DFT results

| Formula | Case | Functional | Result |
|---|---|---|---|
| diamond (C) | C interstitial neighboring H in an interstitial position (C(i)–H(i)) | HSE06 hybrid DFT | spin magnetic moment in the +1 charge state 0 μ_B; spin magnetic moment in the 0 charge state 1 μ_B; spin magnetic moment in the -1 charge state 0 μ_B |
| beta-Ga2O3 | O-site F neighboring O-site F (F(O)–F(O)) | HSE06 hybrid DFT | spin magnetic moment in the +2 charge state 0 μ_B |